Computed values

At the rev-vdW-DF2 level, SiH$_2$I$_2$(ads) on CoSi$_2$(111) with Si termination shows an I-Si bond length of the adsorbed species of 2.46 Å and a Si-H bond length of the adsorbed species of 1.49 Å. At the rev-vdW-DF2 level, SiH$_2$I$_2$* on Si-terminated tetragonal MoSi$_2$(112) precovered with 16.9 Si*/nm² (1.24 nm² of surface per periodic cell) (remark: the surface itself rearranges; the layer rearranges into a lower form than its reference; the layer has a lower arrangement that the search missed) shows an I-Si bond length of the adsorbed species of 2.47 Å and a Si-H bond length of the adsorbed species of 1.49 Å.